Simulation summary

Ge/Ga0.75In0.25As heterojunction on GaAs(110) by HSE06 + spin-orbit coupling => hole barrier from the first layer into the second 0.431 eV, computed first layer's gap 0.711 eV, computed second layer's gap 0.976 eV
Hf2Si(101) on top of MgGeN2(010), fit 2 by r2SCAN+rVV10 with HSE06 band edges (remark: this method failed a lab check: a barrier's change between two metals on one substrate) => electron barrier 1.20 eV, hole barrier 2.97 eV
Ni(001)/Ti-terminated tetragonal perovskite-structured PbTiO3(100) interface by r2SCAN+rVV10 (remark: this method failed a lab check: a work of adhesion's change between two substrates) => work of separation 2.04 J/m², work of adhesion (at most twice the metal's surface energy) 2.04 J/m², contact angle 107 degrees
Pt(100) grown on CdCl2(0001) by r2SCAN+rVV10 => shortest distance across 2.78 Å, interface dipole 0.921 eV
CaF2(111) grown on Rb2PtCl6(111) by r2SCAN+rVV10 => work of separation 0.359 J/m², shortest distance across 2.61 Å, interface dipole 0.443 eV
Ti3SiC2–InAs(001) interface by DFT-r2SCAN => interface energy -0.768 J/m²
bilayer ZrTe by r2SCAN+rVV10 => normal stiffness 66.2 GPa/nm, shear stiffness 39.4 GPa/nm, gap between the layers' outermost nuclei 2.89 Å
DyH2(111) grown on AlN(0001)A, fit 2 by r2SCAN+rVV10 => shortest distance across 1.80 Å
K2PtCl6(100) grown on Tl2PtCl6(100), fit 3 by r2SCAN+rVV10 => work of separation 0.599 J/m², shortest distance across 3.41 Å, interface dipole -0.767 eV
cubic HfO2(110) grown on cubic CsPbBr3(110) by r2SCAN+rVV10 => work of separation 0.720 J/m², shortest distance across 2.55 Å, interface dipole -1.56 eV
MoSe2(0001) grown on WS2(0001) by r2SCAN+rVV10 => work of separation 0.392 J/m², shortest distance across 3.61 Å, interface dipole 0.00316 eV
In(110) grown on AlN(10-10), fit 2 by r2SCAN+rVV10 (remark: this method failed a lab check: work of separation) => work of separation 1.27 J/m²
Zn0.75Hg0.25S/ZnSe0.625S0.375 heterojunction on ZnS0.875Se0.125(001) by HSE06 + spin-orbit coupling => electron barrier from the first layer into the second 0.643 eV, hole barrier from the first layer into the second -0.326 eV, computed first layer's gap 2.31 eV, computed second layer's gap 2.62 eV
Cu2CdSnTe4(001) deposited on PbS(100) by r2SCAN+rVV10 with HSE06 band edges => valence offset (film less substrate) 0.346 eV, conduction offset (film less substrate) 0.415 eV
Pm-3m RuAl(111) on F-43m ZnS(111)A, fit 3 by r2SCAN+rVV10 with HSE06 band edges (remark: this method failed a lab check: a barrier's change between two metals on one substrate) => electron barrier 1.23 eV, hole barrier 2.17 eV
Na2O(110) deposited on CdTe(110) by r2SCAN+rVV10 with HSE06 band edges => valence offset (film less substrate) -1.05 eV, conduction offset (film less substrate) 1.26 eV